Ta₃MoC₄ in #166 was studied in HSE06, where its calculated bandgap equals 0.0 eV.
TiSeO₅ in #15 was studied in HSE06, where its calculated bandgap equals 3.8 eV.